Compound	Space group	System	Theory	Remark	Result
monoclinic hafnia	P2_1/c	Sc_Hf–Zr_Hf complex, charge -1, atom: Sc with 7 O at 2.06 to 2.32 Å, part of the defect	r2SCAN meta-GGA	-	ground-state Bader charge of Sc 2.11 e
4H-silicon carbide	-	N_C–Sc_Si complex, 4H polytype, charge 0, on the C site with 4 Si at 1.88 to 1.90 Å and the Si site with 4 C at 1.88 to 1.89 Å, atom: Sc with 3 C at 2.10 to 2.14 Å and 1 N at 2.11 Å, part of the defect	r2SCAN meta-GGA	-	ground-state Bader charge of Sc 1.74 e
an extra Sc atom in amorphous Si2N2O	-	charge +2, mean over cells' lowest sites	r2SCAN meta-GGA	a learned potential made the glass; charge or spin leaves the guest in some cells; the guest binds to a flaw of the glass in some cells	net atomic charge of Sc from Bader analysis 2.06 e; total spin moment of the cell 1 μ_B
NiSi2	Fm-3m	Sc on Si's site	r2SCAN meta-GGA	-	q_Bader(Sc) 1.51 e; magnetic moment on the Sc atom 0 μ_B; V_rel 8.0 Å3; d_min(Sc-Ni) 2.46 Å; d_min(Sc-Si) 2.73 Å